DFT results

| Formula | Symmetry | Functional | Result |
|---|---|---|---|
| Sr2AuN | Cmcm | r²SCAN | average on-site force constant of Sr 92 N/m; average on-site force constant of Au 31 N/m; average on-site force constant of N 86 N/m |
| elemental potassium | Im-3m | r²SCAN | average on-site force constant of K 7 N/m |
| Mg2CdZnS4 | I-42m | r²SCAN | average on-site force constant of Mg 114 N/m; average on-site force constant of Cd 97 N/m; average on-site force constant of Zn 105 N/m; average on-site force constant of S 134 N/m |
| BaSrMo2O8 | I-4m2 | r²SCAN | average on-site force constant of Ba 127 N/m; average on-site force constant of Sr 82 N/m; average on-site force constant of Mo 984 N/m; average on-site force constant of O 247 N/m |
| Gd(NO3)(OH)2 | P21 | r2SCAN+rVV10 | average on-site force constant of Gd 232 N/m; average on-site force constant of N 954 N/m; average on-site force constant of H 277 N/m; average on-site force constant of O 385 N/m |
| Cu4CoGe2S7 | C2 | r²SCAN | average on-site force constant of Cu 71 N/m; average on-site force constant of Co 135 N/m; average on-site force constant of Ge 215 N/m; average on-site force constant of S 159 N/m |
| K2Sn(NH2)6 | R-3 | r²SCAN | average on-site force constant of K 42 N/m; average on-site force constant of Sn 355 N/m; average on-site force constant of N 554 N/m; average on-site force constant of H 255 N/m |
| MgTiN2 | Pnma | r²SCAN | average on-site force constant of Mg 182 N/m; average on-site force constant of Ti 353 N/m; average on-site force constant of N 249 N/m |
| MgCN2 | I-42d | r²SCAN | average on-site force constant of Mg 174 N/m; average on-site force constant of C 914 N/m; average on-site force constant of N 538 N/m |
| Ca2HoTaO6 | P21/c | r²SCAN | average on-site force constant of Ca 120 N/m; average on-site force constant of Ho 267 N/m; average on-site force constant of Ta 479 N/m; average on-site force constant of O 188 N/m |
| CaZrRuO6 | P-31c | r²SCAN | average on-site force constant of Ca 95 N/m; average on-site force constant of Zr 225 N/m; average on-site force constant of Ru 581 N/m; average on-site force constant of O 182 N/m |
| Cu2MgGeSe4 | I-42m | r²SCAN | average on-site force constant of Cu 63 N/m; average on-site force constant of Mg 88 N/m; average on-site force constant of Ge 190 N/m; average on-site force constant of Se 132 N/m |
| Fe2F5·2H2O | C2/c | r2SCAN+U | average on-site force constant of Fe 260 N/m; average on-site force constant of O 603 N/m; average on-site force constant of H 282 N/m; average on-site force constant of F 111 N/m |
| Ruddlesden-Popper Sr2MnO4 | - | r2SCAN+U | average on-site force constant of Sr 135 N/m; average on-site force constant of Mn 399 N/m; average on-site force constant of O 169 N/m |
| Ti2Ni2GeSb | I-42d | r²SCAN | average on-site force constant of Ti 147 N/m; average on-site force constant of Ni 144 N/m; average on-site force constant of Ge 147 N/m; average on-site force constant of Sb 203 N/m |
| NASICON-type CdZr4(PO4)6 | - | r²SCAN | average on-site force constant of Cd 96 N/m; average on-site force constant of Zr 407 N/m; average on-site force constant of P 1014 N/m; average on-site force constant of O 351 N/m |